Simulation summary

We ran DFT-r2SCAN on cubic Ru (Fm-3m, No. 225) (in hydrostatic tension) (remark: run without spin, though a magnetic state lies lower at the highest stress; past the first instability in r2SCAN) and found that its change in volume at 4% average linear strain is 12.5 %, its change in volume at 6% average linear strain is 19.1 %, its change in volume at 8% average linear strain is 26.0 %, its change in volume at 10% average linear strain is 33.1 %, its change in volume at 12% average linear strain is 40.5 % and its change in volume at 14% average linear strain is 48.2 %.
We ran DFT-r2SCAN on an ordered alloy with Ir on 1 of 8 Ti sites in NTi (Fm-3m, No. 225) (neutral Ti7IrN8 cell of symmetry Fm-3m, in tension along [100], other stresses relaxed) and found that its ΔV/V0 at 27.5% tensile strain is 17.0 %.
We ran DFT-r2SCAN on cubic Mo3Si (Pm-3n, No. 223) (Cr3Si-type structure, in tension along [100], other stresses relaxed) (remark: past the first instability in r2SCAN) and found that its ΔV/V0 at 20% tensile strain is 11.4 %, its ΔV/V0 at 22.5% tensile strain is 12.9 %, its ΔV/V0 at 25% tensile strain is 14.5 %, its ΔV/V0 at 27.5% tensile strain is 15.9 %, its ΔV/V0 at 30% tensile strain is 17.5 % and its ΔV/V0 at 32.5% tensile strain is 19.1 %.
When TaAl3 (I4/mmm) (D022 structure, in tension along [101], other stresses relaxed) is calculated with DFT-r2SCAN, the ΔV/V0 at 15% tensile strain is 9.0 %, the ΔV/V0 at 17.5% tensile strain is 10.0 % and the ΔV/V0 at 20% tensile strain is 10.4 %.